Formula; Case; Theory; Remark; Result
BH3/TiN(100) adsorption system with a bare substrate; molecular adsorbate, areal density 0.86 nm⁻²; rev-vdW-DF2; the same calculation in r2SCAN+rVV10 missed its lab check; adsorption energy E_ads, with ½ E(B2H6) as the adsorbate reference -1.33 eV
one He atom on free-standing pristine monolayer 1H-MoS2; -; rev-vdW-DF2 on r2SCAN+rVV10 geometries; r2SCAN+rVV10 missed its lab check on the few such cases measured; E_ads (physisorption, negative = bound) -0.016 eV
one H2 molecule on free-standing monolayer h-BN with a four-atom hole (one N and its three neighbours) whose 6 rim atoms each carry one H; -; HSE06-D3(BJ) on r2SCAN+rVV10 geometries; r2SCAN+rVV10 missed its lab check on the few such cases measured; E_ads (physisorption, negative = bound) -0.086 eV
AlMe2Cl adsorbed on bare bixbyite In2O3(111); molecular adsorbate, areal density 0.56 nm⁻²; rev-vdW-DF2//r2SCAN+rVV10; not checked against measurements; adsorption energy with respect to 1/2 (AlMe2Cl)2(g) -2.04 eV
AlCl3 at the CH3-terminated Si(111) surface, one CH3 per topmost Si; molecular adsorbate, areal density 0.87 nm⁻²; ωB97M-V//r2SCAN+rVV10; not checked against measurements; adsorption energy E_ads, with ½ E(Al2Cl6) as the adsorbate reference 0.06 eV
AlMe2Cl adsorbed on bare zinc-blende ZnS(110); molecular adsorbate, areal density 0.82 nm⁻²; rev-vdW-DF2//r2SCAN+rVV10; the same calculation in r2SCAN+rVV10 missed its lab check; adsorption energy with respect to 1/2 (AlMe2Cl)2(g) -0.73 eV
clean GaP(001)-2×4 with mixed dimers; reaction P2(g) → P2* (adsorption of a growth species), A_cell = 2.36 nm²; RPBE//r2SCAN+rVV10; "not checked against measurements; a bond of the slab itself opens"; adsorption energy (negative if bound) -2.40 eV
AlMe2Cl on clean Ni(100); molecular adsorbate, areal density 1.04 nm⁻²; r2SCAN+rVV10; "this method missed its lab check; at best metastable, as a reacted form is lower in r2SCAN+rVV10"; adsorption energy with respect to 1/2 (AlMe2Cl)2(g) -1.43 eV
clean Ge(001)-(2×1) surface; reaction As4(g) → As4* (adsorption of a growth species), in-plane supercell area 2.56 nm²; rev-vdW-DF2//r2SCAN+rVV10; not checked against measurements; E_ads (negative for exothermic adsorption) -1.22 eV
BH3 on the bare CoSi2(111) surface, terminated by a complete Si-Co-Si trilayer; molecular adsorbate, areal density 0.91 nm⁻²; rev-vdW-DF2; not checked against measurements; adsorption energy E_ads, with ½ E(B2H6) as the adsorbate reference -0.47 eV
one Ar atom on free-standing monolayer 1H-MoS2 with O in place of one S of the upper face; -; RPBE-D3(0) on r2SCAN+rVV10 geometries; r2SCAN+rVV10 missed its lab check on the few such cases measured; adsorption energy (in its physisorption well on the upper side, negative if bound) -0.133 eV
atomic P on the Si-terminated C54-TiSi2(111) surface; axes a < b < c, 1.5 P atoms/nm², most stable site; BEEF-vdW on rescaled rev-vdW-DF2 geometries; "the same calculation in rev-vdW-DF2 missed its lab check on pure metals; the clean surface is partly reconstructed"; energy of adsorption per phosphorus atom from PH3 gas with 3/2 H2 gas given off (negative for an exothermic process) -0.77 eV
atomic Cl on the Si-terminated tetragonal MoSi2(112) surface; 1.2 Cl/nm², most stable site; BEEF-vdW on rescaled rev-vdW-DF2 geometries; the same calculation in rev-vdW-DF2 missed its lab check on pure metals; adsorption energy (Cl taken from gaseous HCl minus ½ H2, negative if exothermic) -1.48 eV
isolated O2 molecule on unsupported graphene with a V6 pore (one hexagon removed) lined by 6 O atoms in place of C; -; RPBE-D3(0) on r2SCAN+rVV10 geometries; r2SCAN+rVV10 missed its lab check on the few such cases measured; "adsorption energy (in its physisorption well on the way out, negative if bound) -0.092 eV; adsorption energy (in its physisorption well on the way in, negative if bound) -0.106 eV; energy at the in-pore minimum relative to the free gas -0.090 eV"
atomic N on the Si-terminated MnP-type RhSi(011) surface; axes b < a < c, 1.3 N atoms/nm², most stable site; rev-vdW-DF2; this method missed its lab check on pure metals; energy of adsorption per nitrogen atom from NH3 gas with 3/2 H2 gas given off (negative for an exothermic process) 1.48 eV
AlMe3 adsorbed on hydroxylated α-Al2O3(0001), with 5.1 terminal OH and 5.1 bridging OH per nm²; molecular adsorbate, areal density 0.73 nm⁻²; rev-vdW-DF2//r2SCAN+rVV10; not checked against measurements; adsorption energy relative to ½ Al2Me6 -0.77 eV
O/Al3Ti(110) (Al-terminated surface); 1.4 O/nm², most stable site; BEEF-vdW on rescaled rev-vdW-DF2 geometries; the same calculation in rev-vdW-DF2 missed its lab check on pure metals; binding energy of O on the surface with respect to gaseous H2O − H2 (negative when exothermic) -1.88 eV
Si adsorbed on Ir(111); 1.7 Si/nm², most stable site; RPBE on rescaled rev-vdW-DF2 geometries; the same calculation in rev-vdW-DF2 missed its lab check on pure metals; adsorption energy (Si taken from solid Si, negative if exothermic) -1.24 eV
one Ar atom on free-standing graphene with a divacancy whose 4 rim atoms are replaced by N; -; rev-vdW-DF2 on r2SCAN+rVV10 geometries; r2SCAN+rVV10 missed its lab check on the few such cases measured; E_ads (physisorption, negative = bound) -0.117 eV
AlCl3 adsorbed on bare Re(0001); coverage 0.95 per nm², intact; vdW-DF2; the same calculation in r2SCAN+rVV10 missed its lab check; adsorption energy E_ads, with ½ E(Al2Cl6) as the adsorbate reference -0.91 eV
AlCl3 on aminated m-HfO2(001) (3.8 bridging NH2 and 3.8 bridging OH per nm²); molecular adsorbate, areal density 0.95 nm⁻²; RPBE-D3//r2SCAN+rVV10; "not checked against measurements; the surface is metastable, as it has a lower form"; adsorption energy E_ads, with ½ E(Al2Cl6) as the adsorbate reference -1.62 eV
AlMe2Cl adsorbed on hydroxylated MgO(111), with 13.1 bridging OH per nm²; molecular adsorbate, areal density 1.09 nm⁻²; ωB97M-V//r2SCAN+rVV10; not checked against measurements; adsorption energy with respect to 1/2 (AlMe2Cl)2(g) -1.36 eV
H-passivated InN(0001) (2×2) surface with N adatoms; reaction GaCl(g) → GaCl* (adsorption of a growth species), in-plane supercell area 1.30 nm²; RPBE//r2SCAN+rVV10; "not checked against measurements; a bond of the slab itself opens"; E_ads (negative for exothermic adsorption) -0.99 eV
H adsorbed on Cu(110); 1.8 H/nm², most stable site; r2SCAN+rVV10 on rescaled rev-vdW-DF2 geometries; the same calculation in rev-vdW-DF2 missed its lab check on pure metals; adsorption energy of H relative to ½ H2(g) (negative = exothermic) -0.21 eV
AlMe2Cl adsorbed on Ru(0001), with a full layer of H in fcc hollows; molecular adsorbate, areal density 0.99 nm⁻²; vdW-DF2; not checked against measurements; adsorption energy with respect to 1/2 (AlMe2Cl)2(g) 0.06 eV
atomic H on the Co/Si-terminated CoSi(100) surface; 1.3 H atoms/nm², most stable site; BEEF-vdW on rescaled rev-vdW-DF2 geometries; "the same calculation in rev-vdW-DF2 missed its lab check on pure metals; the clean slab may be magnetic"; adsorption energy of H relative to ½ H2(g) (negative = exothermic) -0.08 eV
BH3 on bare TiO2 anatase (101); molecular adsorbate, areal density 0.86 nm⁻²; r2SCAN+rVV10; not checked against measurements; adsorption energy E_ads, with ½ E(B2H6) as the adsorbate reference -0.50 eV
AlMe2Cl adsorbed on α-cristobalite SiO2(101) with 2.4 OSiMe3 and 2.4 OH per nm²; molecular adsorbate, areal density 0.61 nm⁻²; rev-vdW-DF2//r2SCAN+rVV10; "not checked against measurements; distant slab atoms move, so it may depend on the cell's size; one of several forms of this termination"; adsorption energy with respect to 1/2 (AlMe2Cl)2(g) -0.35 eV
one Ne atom on free-standing graphene with a 21.8° tilt boundary of pentagons and heptagons; -; rev-vdW-DF2 on r2SCAN+rVV10 geometries; r2SCAN+rVV10 missed its lab check on the few such cases measured; E_ads (physisorption, negative = bound) -0.038 eV
clean AlN(11-20); reaction AlCH3(g) → AlCH3* (adsorption of a growth species), 1.07 nm² cell; rev-vdW-DF2//r2SCAN+rVV10; not checked against measurements; adsorption energy (negative if bound) -2.82 eV
AlMe3 adsorbed on bare wurtzite ZnO(10-10); coverage 0.75 per nm², intact; rev-vdW-DF2//r2SCAN+rVV10; "not checked against measurements; at best metastable, as a reacted form is lower in r2SCAN+rVV10"; adsorption energy relative to ½ Al2Me6 -1.71 eV
AlCl3 adsorbed on amorphous Si3N4 with 4.3 NH2 and 4.3 NH per nm²; molecular adsorbate, areal density 0.86 nm⁻²; ωB97M-V//r2SCAN+rVV10; "not checked against measurements; one small patch, and a learned potential made the glass; the surface is metastable, as it has a lower form"; adsorption energy E_ads, with ½ E(Al2Cl6) as the adsorbate reference -1.88 eV